First-principles data

| Crystal | Space group | Functional | Remark | Formation energy per atom [eV per atom] |
|---|---|---|---|---|
| rhombohedral Bi$_2$CaO$_6$Ti | R3 | LAK | doubtful: it includes the strain energy of another functional's geometry | -2.36 |